First-principles data

formula & case & theory & remark & ΔE$_{pass}$ (molecular H$_2$ reference, E$_F$ at Si midgap, negative if exothermic) [eV] \\
\hline
B on Si's site with added H near the SiO$_2$/Si(001) interface, model 3 & d$_{int}$ = 3.5 Å (in Si, from interface #1) & HSE06 hybrid DFT & one site in one model; not checked against measurements & 0.03 \\